Calculated properties

Compound  Symmetry  Method  Electronic DOS in a window of about ±0.4 eV centered on the Fermi energy [states/eV per atom]
Mo2ReS5Te  Cm  HISS  0.219